Computed values

- TaW4Mo in No. 11, scandium dopant on a tantalum site (ScTa), sublattice concentration 1/4: HSE06 hybrid DFT N(E) within ~0.4 eV of EF 0.362 states/eV per atom
- Ba2SeTe in Pmmn, (010) surface, 10.2 Å film: SCAN+rVV10 theoretical bandgap energy 2.02 eV